Simulation summary

formula, symmetry, system, theory, remark, result, experimental value
Hf2Ga2N, No. 129, -, r²SCAN, -, largest local moment 0.20 μ_B; J_s 0.00 T; magnitude of the spin polarization at the Fermi level 0.00 %; energy gain of the FM state over the most stable alternative spin configuration -25 meV per magnetic atom, -
KSr3AlTiRu2O12, No. 227, -, r²SCAN, -, net spin moment 0.00 μB per atom, -
MnCoAl2, No. 74, -, r²SCAN, -, cell volume per atom 12.8 Å³/atom, -
dichromium phosphide, No. 62, -, r²SCAN, -, shear modulus μ 80 GPa; Young's modulus E 189 GPa, -
Li6Ni3Fe5CrO15, P-1, -, HSE06, the magnetic order is undecided, net spin moment 1.07 μB per atom, -
MgGa2SiAs4, No. 121, -, r²SCAN, -, net spin moment 0.00 μB per atom, -
CrIr2O7, No. 2, -, r2SCAN+rVV10, -, calculated band gap 0.00 eV, -
Sr2CuNiCoFeN4, No. 1, -, r²SCAN, -, largest local moment 2.95 μ_B; J_s 0.00 T; magnitude of the spin polarization at the Fermi level 100 %, -
CaLaMgNbO6, No. 4, -, r2SCAN+U, -, heat of formation -3.42 eV per atom, -
Fe2GaCrO6, R3, -, r2SCAN+U, -, spin-spiral energy gain over the lowest collinear state 0.0 meV per magnetic atom; fraction of the spin-twist energy cost canceled by competing exchange interactions 0.00 %; angle away from parallel or antiparallel alignment for the spiral's nearest rotating spins 0.00 °; turn angle per unit length of the magnetic spiral 0 ° per nm, -
Ge3SiTe5, No. 156, -, r2SCAN+rVV10, -, net spin moment 0.00 μB per atom, -
YTi3O6, No. 206, -, r2SCAN+U, -, net spin moment 0.00 μB per atom, -
gallium antimonate, No. 88, -, r²SCAN, -, crystallographic density D_x 6.81 g/cm3; energy above the convex hull of competing phases 187 meV per atom; atomization energy per atom 4.40 eV per atom, "GaSbO4 (tetragonal, P42/mnm): density = 6.57 g/cm³"
Nb3N4, No. 58, -, r²SCAN, -, cell volume per atom 11.6 Å³/atom, -
MnRu, No. 221, "double counting: fixed, bands: r2scan, kelvin: 600", "r2SCAN+DMFT at 600 K with a fixed double counting, paramagnetic", -, paramagnetic DMFT band gap 0.0 eV; largest long-lived local moment along one axis in paramagnetic DMFT 3.00 μ_B; largest equal-time local moment along one axis in DMFT 3.32 μ_B, -
ZnB4Sb3, No. 3, -, r2SCAN+rVV10, -, crystallographic density D_x 5.65 g/cm3; energy above the convex hull of competing phases 39 meV per atom; atomization energy per atom 4.39 eV per atom; DOS at the Fermi level 0.10 per eV per atom, -
ordered CrSn0.5Ge0.5, No. 164, -, r²SCAN, -, heat of formation 0.04 eV per atom, -
cobalt monosilicide(101) slab, No. 14, spin polarization neglected, r²SCAN, -, electron work function 4.88 eV, CoSi (P213): work function = 4.87 eV (polycrystal)
PaNiSn, No. 216, -, r²SCAN, -, cell volume per atom 21.9 Å³/atom, -
yttrium oxide carbodiimide, No. 69, -, r²SCAN, -, compression modulus 132 GPa, -
Lu2Co15Ru2, No. 8, -, r²SCAN, -, compression modulus 174 GPa, -
BiOsO4, No. 2, -, HSE06, -, cell volume per atom 14.8 Å³/atom, -
PtIn3, No. 71, -, the RPA on formation and cohesion (on r2SCAN's orbitals), from fcc In, formation energy E_f at the RPA level -0.37 eV per atom, -
CuHgPCl, No. 12, -, r2SCAN+rVV10, -, crystallographic density D_x 6.14 g/cm3; energy above the convex hull of competing phases 104 meV per atom; atomization energy per atom 2.77 eV per atom; DOS at the Fermi level 0.18 per eV per atom, -
AgSn2Bi3, No. 44, -, r2SCAN+rVV10, -, net spin moment 0.00 μB per atom, -
Ba2NiAs2, No. 63, -, r²SCAN, -, heat of formation -0.90 eV per atom, -
FeAlRh2O6(201) slab, No. 51, -, r2SCAN+U, may be polar, surface energy per unit area 1.89 J/m2, -
Ba2AsN3, No. 63, -, HSE06, -, calculated band gap 2.66 eV, -
Re2FeB, P63/mmc, -, r²SCAN, -, cell volume per atom 12.1 Å³/atom, -
Ti7Co5B6, No. 191, -, r²SCAN, -, crystallographic density D_x 5.92 g/cm3; energy above the convex hull of competing phases 160 meV per atom; atomization energy per atom 5.78 eV per atom; DOS at the Fermi level 0.54 per eV per atom, -
Zn2Ga3Ge5, No. 164, -, r²SCAN, -, crystallographic density D_x 5.72 g/cm3; energy above the convex hull of competing phases 47 meV per atom; atomization energy per atom 3.04 eV per atom; DOS at the Fermi level 0.14 per eV per atom, -
B8O3S6, P321, -, r2SCAN+rVV10, -, crystallographic density D_x 2.26 g/cm3; energy above the convex hull of competing phases 28 meV per atom; atomization energy per atom 5.63 eV per atom, -